DFT (PBEsol) gives the (100) surface of Cs2N3Br (P4/mbm) (9.4 Å film) an E_vac − E_VBM of 5.08 eV.